Simulation summary

Formula, Space group, System, lab value, Functional, Result
Mo3Re2C4, "R3m, #160", -, -, DFT-r2SCAN, volume 10.8 Å³/atom
RbNaIn2Te4, "P4/mcc, #124", -, -, r2SCAN+rVV10, shear modulus 12.6 GPa; Young's modulus 31.7 GPa
AgHgSBr, Pmma, -, -, DFT-HSE06, calculated least direct gap 2.73 eV
BaPb2NiO6, "P-31m, #162", -, -, DFT-PBE, magnetic moment 0.00 μB/atom
double perovskite barium nickel tungstate, -, -, -, r2SCAN+rVV10, density 7.84 g/cm³; energy above competing phases -40 meV/atom; cohesive energy 6.18 eV/atom
Li2Co2GeS5, "C2, #5", -, -, DFT-PBEsol, formation energy -0.61 eV/atom
Cu3AsS4, Pmn21, -, "density 4.463 g/cm³ (enargite, 299 K)", DFT-r2SCAN, density 4.52 g/cm³; cohesive energy 3.58 eV/atom
BeB12C2, "R-3m, #166", -, -, DFT-r2SCAN, density of B p states at the Fermi level 0.095 per eV per atom of any kind
Cu2HgSnTe4, "I-42m, #121", -, -, r2SCAN+rVV10, formation energy -0.16 eV/atom
low-temperature phase manganese bismuth, "P63/mmc, #194", transition: Curie, -, PBE force theorem, Curie-Weiss temperature by the force theorem 684 K; magnon bandwidth by the force theorem 122 meV; spin-wave stiffness by the force theorem 573 meV Å²
Cs5Rb3Eu4Cl16, "Pmc21, #26", -, -, r2SCAN+rVV10, calculated band gap 0.48 eV
LuAgSe2, "P212121, #19", -, "density 7.64 g/cm³ (orthorhombic, AgErSe2 type, X-ray density)", r2SCAN+rVV10, density 7.80 g/cm³; energy above competing phases 7 meV/atom; cohesive energy 4.64 eV/atom